DFT results

formula	space group	system	method	density of states within about 0.2 eV of the Fermi energy [states/eV per atom]
CaOsO<sub>2</sub>Se	P4/mmm, #123	at 3 GPa	r²SCAN	0.428